GaAlAsSb (space group Pmm2), $\mathrm{Ge_{Ga}}$ defect, 1 in 8
functional: r²SCAN
a-axis length: 4.168 Å
b-axis length: 4.241 Å
c: 5.912 Å
mean dopant-site bond length (CN = 4): 2.613 Å
ΔV/V (per-atom volumes): 0.735 %

Hf8C5 (space group R-3m), N substituting for C (site 3 of 3), 1 in 10
functional: GGA-PBEsol
a-axis length: 6.498 Å
c: 15.79 Å
mean dopant-site bond length (CN = 6): 2.281 Å
ΔV/V (per-atom volumes): -0.781 %

antiperovskite Ca$_{3}$NSb, $\mathrm{As_{Sb}}$ defect, 1 in 7
functional: GGA-PBEsol
a-axis length: 4.796 Å
mean dopant-site bond length (CN = 12): 3.361 Å
ΔV/V (per-atom volumes): -0.871 %

TaAsCl (space group P$\bar{6}$m2), $\mathrm{Se_{Cl}}$ defect, 1 in 8
functional: PBE+D3(BJ)
a-axis length: 3.117 Å
c: 13.79 Å
mean dopant-site bond length (CN = 3): 2.570 Å
ΔV/V (per-atom volumes): -0.021 %

CuAu-ordered Ga2PAs (space group P-4m2), under +1% of biaxial strain in the (001) plane
functional: GGA-PBE
a-axis length: 4.017 Å
c: 5.581 Å

TiMoAl$_{6}$ (space group C2/m)
functional: r²SCAN
a-axis length: 9.234 Å
b-axis length: 3.776 Å
c: 7.627 Å

C15 ZrMo$_{2}$, $\mathrm{Ni_{Mo}}$ defect, 1 in 16
functional: GGA-PBEsol
a-axis length: 7.501 Å
mean dopant-site bond length (CN = 6): 2.632 Å
ΔV/V (per-atom volumes): -1.288 %

Ta$_{2}$NbSi$_{6}$ (space group C222), $\mathrm{Al_{Si}}$ defect (next to 3 Nb, 9 Si and 2 Ta), 16.7% Al
functional: r²SCAN
a-axis length: 4.801 Å
b-axis length: 8.328 Å
c: 6.646 Å
mean dopant-site bond length (CN = 14): 2.871 Å
ΔV/V (per-atom volumes): 2.046 %